Calculated properties

Q: What does WC give for a sheet of PbBi2Se4 (+3% uniaxial strain in its plane, at right angles to a shortest lattice vector)?
A: The harmonic average of the effective mass of holes over crystal directions is 0.784 m_e, the strain energy E_s is 4.976 meV atom⁻¹ and the 2D uniaxial stress σ (positive in tension) is 2.428 N/m.

Task: estimate the SevenNet-0 (machine-learned potential) result for NiAs-type VS [P63/mmc, #194].
Answer: heat of formation -0.87 eV per atom
In the lab, it shows a formation enthalpy of -188 kJ/mol (B8, 298 K).